Relaxed structures from a DFT study of one O2 molecule on free-standing monolayer 1H-MoS2 with one Mo vacancy

They can include metastable forms, forms that only their symmetry keeps from distorting, and reference structures, such as a clean host or a free molecule. Many lattices were held, and may come from another functional. Learned potentials proposed many of the starting structures, and made any amorphous part.

A sheet (26 Mo, 2 O and 54 S atoms, net moment 2 μB), relaxed in r2SCAN+rVV10:
82
Lattice="14.2902 8.2505 0 -14.2902 8.2505 0 0 0 17" pbc="T T F"
S -3.136 1.82 5.403
S 3.139 1.819 5.402
S 0.002 1.925 5.379
S -7.917 4.58 5.39
S -4.75 4.581 5.394
S -1.59 4.625 5.401
S 1.593 4.626 5.4
S 4.753 4.581 5.392
S 7.92 4.58 5.388
S -12.628 7.302 5.378
S -9.492 7.327 5.4
S -6.338 7.331 5.394
S 6.341 7.332 5.393
S 9.495 7.328 5.399
S 12.631 7.302 5.377
S -3.17 7.356 5.394
S 0.002 7.365 5.39
S 3.173 7.356 5.393
S -7.952 10.086 5.393
S -4.776 10.087 5.393
S -1.583 10.109 5.393
S 1.586 10.109 5.393
S 4.779 10.089 5.393
S 7.956 10.088 5.393
S -3.202 12.823 5.4
S 3.206 12.824 5.4
S 0.001 12.888 5.403
Mo 11.119 8.21 6.949
Mo -4.739 2.745 6.954
Mo 4.742 2.745 6.953
Mo -1.541 2.777 6.952
Mo 1.545 2.778 6.951
Mo -9.496 5.493 6.954
Mo -6.337 5.496 6.955
Mo -3.18 5.526 6.955
Mo 0.002 5.541 6.954
Mo 3.183 5.526 6.953
Mo 6.34 5.496 6.953
Mo 9.499 5.492 6.953
Mo -11.116 8.211 6.951
Mo -7.918 8.255 6.954
Mo -4.761 8.258 6.955
Mo -1.581 8.275 6.954
Mo 1.584 8.275 6.954
Mo 4.764 8.259 6.954
Mo 7.921 8.256 6.953
Mo -6.366 11.005 6.954
Mo -3.186 10.995 6.954
Mo 0.001 11.037 6.953
Mo 3.189 10.996 6.954
Mo 6.369 11.005 6.955
Mo -1.627 13.79 6.952
Mo 1.629 13.79 6.951
S -3.135 1.817 8.501
S 3.139 1.818 8.501
S 0.002 1.921 8.523
S -7.918 4.581 8.52
S -4.749 4.58 8.516
S -1.589 4.623 8.506
S 1.592 4.623 8.506
S 4.752 4.58 8.514
S 7.921 4.581 8.518
S -12.628 7.304 8.522
S -9.495 7.329 8.506
S -6.339 7.332 8.516
S 6.341 7.332 8.514
S 9.498 7.328 8.505
S 12.63 7.303 8.522
S -3.169 7.356 8.515
S 0.002 7.364 8.519
S 3.173 7.356 8.514
S -7.953 10.088 8.515
S -4.776 10.089 8.515
S -1.582 10.11 8.515
S 1.585 10.11 8.514
S 4.778 10.088 8.515
S 7.956 10.087 8.515
S -3.202 12.825 8.506
S 3.203 12.825 8.506
S 0.001 12.89 8.501
O -0.06 15.114 11.486
O 0.123 16.316 11.623

A sheet (26 Mo, 2 O and 54 S atoms, net moment 2 μB), relaxed in r2SCAN+rVV10:
82
Lattice="14.2902 8.2505 0 -14.2902 8.2505 0 0 0 17" pbc="T T F"
O 0.877 15.908 6.293
S -12.268 7.138 7.077
S 3.186 1.893 7.322
S -9.399 7.31 7.334
S 3.25 12.735 7.344
S -7.889 4.554 7.403
S -4.744 4.56 7.435
S -1.59 4.599 7.427
S 1.583 4.636 7.396
S 4.763 4.607 7.41
S 7.924 4.581 7.437
S -6.308 7.326 7.411
S -3.169 7.347 7.423
S 3.171 7.346 7.415
S 6.335 7.326 7.442
S -0.006 7.355 7.412
S -7.918 10.086 7.405
S -4.76 10.095 7.427
S -1.59 10.106 7.42
S 1.582 10.088 7.406
S 4.791 10.056 7.421
S -0.056 12.882 7.413
S 0.001 1.872 7.458
S 9.454 7.32 7.481
S 12.495 7.328 7.462
S 7.962 10.073 7.452
S 11.148 10.054 7.501
S -3.196 12.854 7.472
Mo -11.029 8.294 8.822
Mo 1.587 2.769 8.909
Mo 4.755 2.755 8.939
Mo 1.687 13.708 8.869
Mo 4.786 13.732 8.918
Mo -4.751 2.746 9.021
Mo -1.554 2.804 9.037
Mo -6.331 5.497 8.979
Mo -3.177 5.518 8.985
Mo -0.003 5.529 8.976
Mo 3.17 5.515 8.972
Mo 6.333 5.49 8.997
Mo 9.477 5.48 9.026
Mo -7.908 8.238 8.956
Mo 4.749 8.242 8.993
Mo 7.887 8.249 9.023
Mo -4.754 8.258 8.984
Mo -1.583 8.271 8.979
Mo 1.583 8.262 8.973
Mo -6.359 10.997 8.986
Mo -3.181 11 8.994
Mo 0.007 11.019 8.967
Mo 3.196 10.979 8.963
Mo 6.364 10.993 8.989
Mo -1.645 13.801 9.049
Mo 11.044 8.195 9.059
O 0.368 15.357 9.09
S -12.785 7.41 10.211
S -0.019 1.859 10.477
S -7.941 4.596 10.52
S 1.579 4.573 10.516
S 4.735 4.562 10.532
S -9.545 7.325 10.469
S -6.344 7.333 10.537
S 3.153 7.334 10.544
S -3.166 7.354 10.544
S 0.002 7.355 10.538
S -11.139 10.057 10.455
S -7.962 10.071 10.518
S -1.568 10.105 10.538
S 1.589 10.099 10.527
S 4.765 10.081 10.545
S 3.209 12.831 10.494
S 0.046 12.857 10.526
S -3.147 1.833 10.584
S -4.755 4.596 10.557
S -1.584 4.648 10.558
S 6.305 7.316 10.57
S 9.425 7.303 10.597
S -4.77 10.082 10.55
S 7.933 10.094 10.575
S -6.393 12.805 10.573
S -3.209 12.808 10.573
S 12.445 7.249 10.707

A sheet (26 Mo, 2 O and 54 S atoms, net moment 2 μB), relaxed in r2SCAN+rVV10:
82
Lattice="14.2902 8.2505 0 -14.2902 8.2505 0 0 0 17" pbc="T T F"
S -3.135 1.81 4.909
S 0.002 1.915 4.884
S -7.917 4.572 4.89
S -4.748 4.571 4.895
S -1.588 4.616 4.903
S 1.593 4.616 4.903
S 4.753 4.572 4.895
S 7.923 4.573 4.891
S -12.629 7.293 4.884
S -9.495 7.319 4.902
S -6.338 7.323 4.894
S -3.169 7.348 4.895
S 3.174 7.348 4.895
S 6.343 7.323 4.895
S 9.5 7.32 4.905
S 12.635 7.294 4.888
S 0.002 7.356 4.891
S -11.151 10.061 4.907
S -7.953 10.079 4.894
S -4.775 10.081 4.895
S -1.582 10.101 4.895
S 1.586 10.101 4.895
S 4.78 10.08 4.895
S 7.958 10.078 4.895
S -3.2 12.816 4.905
S 3.205 12.815 4.903
S 0.002 12.879 4.909
Mo -4.739 2.737 6.457
Mo 4.743 2.737 6.456
Mo -1.541 2.769 6.457
Mo 1.546 2.77 6.456
Mo -9.496 5.483 6.455
Mo -6.337 5.487 6.455
Mo -3.18 5.518 6.456
Mo 0.003 5.533 6.456
Mo 3.184 5.518 6.456
Mo 6.342 5.488 6.456
Mo 9.501 5.484 6.457
Mo -11.117 8.201 6.456
Mo -7.918 8.247 6.455
Mo 7.923 8.247 6.456
Mo 11.122 8.202 6.46
Mo -4.761 8.25 6.455
Mo -1.58 8.267 6.456
Mo 1.585 8.267 6.455
Mo 4.766 8.25 6.455
Mo -6.366 10.997 6.456
Mo -3.185 10.987 6.456
Mo 0.002 11.027 6.457
Mo 3.19 10.986 6.455
Mo 6.37 10.996 6.455
Mo -1.625 13.78 6.46
Mo 1.63 13.78 6.457
S -3.135 1.812 8.008
S 0.002 1.916 8.029
S -7.917 4.572 8.02
S -4.749 4.573 8.017
S -1.589 4.617 8.009
S 1.593 4.616 8.009
S 4.753 4.572 8.017
S 7.921 4.572 8.021
S -12.627 7.292 8.03
S -9.493 7.319 8.008
S -6.339 7.323 8.016
S -3.17 7.348 8.016
S 3.174 7.348 8.016
S 6.342 7.323 8.016
S 9.497 7.319 8.011
S 12.632 7.292 8.035
S 0.003 7.356 8.02
S -11.151 10.061 8.006
S -7.952 10.079 8.016
S -4.776 10.08 8.016
S -1.582 10.099 8.017
S 1.587 10.1 8.017
S 4.78 10.08 8.016
S 7.956 10.079 8.017
S -3.201 12.814 8.011
S 3.206 12.814 8.009
S 0.003 12.878 8.008
O 0.104 0.115 10.913
O 14.2 8.248 12.116

A sheet (26 Mo, 2 O and 54 S atoms, net moment 2 μB), relaxed in r2SCAN+rVV10:
82
Lattice="14.2902 8.2505 0 -14.2902 8.2505 0 0 0 17" pbc="T T F"
S -0.009 1.908 5.401
S -4.761 4.566 5.415
S -1.6 4.611 5.422
S 1.581 4.61 5.423
S 4.74 4.564 5.416
S -9.506 7.312 5.425
S -6.351 7.316 5.417
S -3.182 7.341 5.416
S -0.009 7.349 5.412
S 3.162 7.34 5.416
S 6.331 7.315 5.416
S 9.487 7.312 5.423
S -11.163 10.054 5.428
S -7.966 10.07 5.417
S -4.788 10.072 5.417
S -1.594 10.092 5.416
S 1.575 10.092 5.417
S 4.768 10.072 5.416
S 7.946 10.072 5.415
S 11.144 10.055 5.425
S -6.381 12.814 5.412
S -3.212 12.807 5.424
S 3.195 12.807 5.424
S 6.362 12.815 5.413
S -0.009 12.871 5.428
S -1.668 15.536 5.404
S 1.649 15.536 5.405
Mo -1.553 2.763 6.973
Mo 1.533 2.763 6.975
Mo -6.348 5.48 6.977
Mo -3.192 5.51 6.976
Mo -0.01 5.525 6.976
Mo 3.172 5.51 6.977
Mo 6.329 5.479 6.977
Mo -11.13 8.194 6.978
Mo -7.931 8.239 6.979
Mo -4.773 8.243 6.978
Mo 4.754 8.242 6.977
Mo 7.912 8.239 6.976
Mo 11.111 8.195 6.975
Mo -1.593 8.259 6.977
Mo 1.574 8.259 6.978
Mo -9.561 10.979 6.978
Mo -6.379 10.989 6.978
Mo -3.198 10.978 6.977
Mo -0.009 11.019 6.978
Mo 3.179 10.978 6.977
Mo 6.359 10.989 6.977
Mo 9.541 10.98 6.976
Mo -4.802 13.727 6.976
Mo 4.783 13.727 6.978
Mo -1.637 13.772 6.978
Mo 1.619 13.771 6.976
S 3.125 1.804 8.527
S -0.012 1.909 8.545
S -4.759 4.564 8.537
S -1.6 4.608 8.528
S 1.58 4.608 8.529
S 4.74 4.564 8.538
S -9.507 7.312 8.532
S -6.35 7.315 8.539
S -3.182 7.34 8.538
S -0.01 7.348 8.541
S 3.163 7.339 8.538
S 6.332 7.315 8.537
S 9.488 7.313 8.529
S -7.966 10.071 8.539
S -4.788 10.072 8.538
S -1.594 10.092 8.538
S 1.575 10.092 8.539
S 4.769 10.072 8.538
S 7.947 10.071 8.537
S 11.146 10.055 8.524
S -6.381 12.815 8.541
S -3.213 12.807 8.53
S 3.194 12.807 8.531
S 6.362 12.814 8.542
S -0.009 12.872 8.527
S -1.669 15.536 8.549
S 1.648 15.535 8.547
O -0.084 0.137 11.595
O -13.235 8.834 11.598
